Computed values

MgZrRh [P4/nmm, #129] by DFT-r2SCAN => resistivity times mean free path, ρλ (along c) 25.17 10⁻¹⁶ Ω m²